When zinc orthosilicate phase III (-1% biaxial strain in the (010) plane) is calculated with r²SCAN, the E_strained − E_unstrained is 0.943 meV atom⁻¹ and the half-trace of the in-plane stress tensor (compression negative) is -1.224 GPa.